Calculated properties

| Crystal | Case | Method | Remark | Result |
|---|---|---|---|---|
| an α-In2Se3-type monolayer of Al2Se2Te (Se-Al-Te-Al-Se from the bottom) | uniform polarization reversal at fixed lattice, at the transition state | r2SCAN+rVV10 | not checked against measurements | Al-Se distance for Al with 5 neighbors 2.47 angstrom; min. Al-Te bond length (Al CN 5) 2.56 angstrom; d_max(Al–Te) for 5-coordinated Al 3.71 angstrom; min. Al-Se bond length (Al CN 6) 2.45 angstrom; d_max(Al–Se) for 6-coordinated Al 2.53 angstrom; min. Al-Te bond length (Al CN 6) 2.79 angstrom |
| α-In2Se3-prototype monolayer AlGaSSe2 (top to bottom Se-Ga-S-Al-Se) | reversed state with the fourfold cation uppermost, in-plane lattice held at the polar value, polar state having the fourfold cation beneath | r2SCAN+rVV10 | not checked against measurements; the polar form has no barrier to reversal | Al-Se distance for Al with 6 neighbors 2.47 angstrom; Al-S distance for Al with 6 neighbors 2.60 angstrom; Ga-S distance for Ga with 4 neighbors 2.20 angstrom; Ga-Se distance for Ga with 4 neighbors 2.44 angstrom |